AlZn₃Ca₄ (space group R3̄m)
functional: r2SCAN
elastic constant (C11): 76.9 GPa
elastic constant (C12): 22.4 GPa
elastic constant (C13): 12.0 GPa
elastic constant (C33): 86.2 GPa
elastic constant (C44): 22.1 GPa
elastic constant (C14): -12.1 GPa

RhNiTi₂ (space group P4/mmm)
functional: r2SCAN
elastic constant (C11): 233 GPa
elastic constant (C12): 132 GPa
elastic constant (C13): 177 GPa
elastic constant (C33): 232 GPa
elastic constant (C44): 52.3 GPa
elastic constant (C66): 57.6 GPa

SnZnAu₄Sc₂ (space group R3̄m)
functional: r2SCAN
elastic constant (C11): 164 GPa
elastic constant (C12): 104 GPa
elastic constant (C13): 82.8 GPa
elastic constant (C33): 159 GPa
elastic constant (C44): 21.8 GPa
elastic constant (C14): -20.6 GPa

W₁₀Si₃B₃ (space group Fmm2)
functional: r2SCAN
elastic constant (C44): 162 GPa
elastic constant (C55): 114 GPa
elastic constant (C66): 184 GPa

Pt2AuB (space group R-3m)
functional: r2SCAN
elastic constant (C11): 246 GPa
elastic constant (C12): 137 GPa
elastic constant (C13): 184 GPa
elastic constant (C33): 263 GPa
elastic constant (C44): 91.3 GPa
elastic constant (C14): 33.5 GPa

GaAu₂LaGe (space group P4/nmm)
functional: r2SCAN
elastic constant (C11): 164 GPa
elastic constant (C12): 52.1 GPa
elastic constant (C13): 88.6 GPa
elastic constant (C33): 137 GPa
elastic constant (C44): 50.0 GPa
elastic constant (C66): 31.4 GPa

Pd₃Rh₂Fe₄ (space group P3̄m1)
functional: r2SCAN
elastic constant (C11): 298 GPa
elastic constant (C12): 165 GPa
elastic constant (C13): 113 GPa
elastic constant (C33): 331 GPa
elastic constant (C44): 35.9 GPa
elastic constant (C14): -44.9 GPa

VO₃ (space group C2/m)
functional: r²SCAN+rVV10
elastic constant (C46): -1.8 GPa